When an unsupported (001) slab of rutile TiO₂ (space group P42/mnm) containing 10 cation layers (2×2 in-plane cell, uptake of 8 HF per face per 84 Å²) is calculated with r2SCAN on r2SCAN+rVV10 geometries (remark: not checked against measurements; these methods wrongly put other TiO2 phases below rutile), the total energy referenced to the bulk P42/mnm rutile phase and isolated HF molecules (T = 0 K) is -286.8 meV per cation.